First-principles data

K2PdC2 (potassium palladium carbide) in P-3m1, No. 164, T = 300 K
functional: DFT (r2SCAN)
median group velocity vg of the heat carriers in the most thermally resistive direction: 1.5 km s⁻¹
median phonon lifetime (heat-carrying modes, minimum-κ direction): 11 ps

Cd4SiS6 in Cc, No. 9, electron transport
functional: r2SCAN + SOC
Seebeck coefficient S at T = 900 K and doping concentration 1e+18 cm⁻³: -450 uV/K
Seebeck coefficient S at T = 900 K and doping concentration 1e+19 cm⁻³: -257 uV/K
Seebeck coefficient S at T = 900 K and doping concentration 1e+20 cm⁻³: -101 uV/K

MgHgSe2 (magnesium mercury selenide) in Pmn21, No. 31
functional: DFT (r2SCAN)
refractive index na (E ∥ a): 2.674
refractive index for light polarized along the b axis: 2.558
refractive index for polarisation parallel to the c-axis: 2.545

Lu4Zr3O12 in P1, at 600 K
functional: DFT (r2SCAN)
frequency at which the normalised accumulated lattice thermal conductivity for 100 nm crystallites reaches 50%: 53 cm^-1
frequency at which the normalised accumulated lattice thermal conductivity for 100 nm crystallites reaches 90%: 263 cm^-1

YScO2Se in P21/m, No. 11, T = 600 K
functional: DFT (r2SCAN)
κL,a: 2.5 W m-1 K-1
κL,b: 5.1 W m-1 K-1
c-axis lattice thermal conductivity: 3.7 W m-1 K-1

Rb3Co(CN)6 in P21/c, holes
functional: HSE06 + SOC
remark: The holes are so heavy that they may hop rather than move in bands, which the calculation assumes
Seebeck coefficient S at T = 300 K and doping concentration 1e+18 cm⁻³: 736 uV/K
Seebeck coefficient S at T = 300 K and doping concentration 1e+19 cm⁻³: 538 uV/K
Seebeck coefficient S at T = 300 K and doping concentration 1e+20 cm⁻³: 339 uV/K
Seebeck coefficient S at T = 300 K and doping concentration 1e+21 cm⁻³: 142 uV/K

α-PbO, electron transport
functional: HSE06 + SOC
Seebeck coefficient S at T = 600 K and doping concentration 1e+18 cm⁻³: -508 uV/K
Seebeck coefficient S at T = 600 K and doping concentration 1e+19 cm⁻³: -312 uV/K
Seebeck coefficient S at T = 600 K and doping concentration 1e+20 cm⁻³: -134 uV/K

Ba3BiO3Cl3 in Pnma, No. 62, T = 300 K
functional: r2SCAN+rVV10
median heat-carrier speed in the most thermally conductive direction: 1.5 km s⁻¹
median phonon lifetime (heat-carrying modes, κ_max direction): 9.8 ps